DFT results

Task: estimate the r2SCAN + Kubo-Greenwood on PBEsol geometries result for a random distribution of interstitial oxygen in cobalt (Co) (P6_3/mmc) (6.2 per 100 host sites, ferromagnetic initial configuration, static lattice, directionally averaged) (remark: not checked against measurements; this functional tends to overestimate metals' moments).
Answer: residual resistivity of one spin channel alone (spin parallel to the starting moments) 92 μΩ cm and residual resistivity of one spin channel alone (spin antiparallel to the starting moments) 140 μΩ cm

Task: estimate the PBEsol + Kubo-Greenwood result for antisite disorder in Os2Al3 (I4/mmm) (long-range order parameter 0.75, where 1 is ordered and 0 random, begun with parallel moments, atoms at rest, averaged over directions) (remark: not checked against measurements; the true value may be far higher, owing to localization; spin-orbit coupling, which is left out, would probably raise it).
Answer: residual resistivity of one spin channel alone (spin parallel to the starting moments) 690 μΩ cm and residual resistivity of one spin channel alone (spin antiparallel to the starting moments) 710 μΩ cm